Computed values

PBE+D3(BJ) gives CuHg3S4 [#25] a N(E) within ~0.4 eV of E_F of 0.374 states/eV per atom.
DFT-LDA predicts that A15 Ta3Ge (remark: doubtful) has a N(E) within ~0.4 eV of E_F of 0.910 states/eV per atom.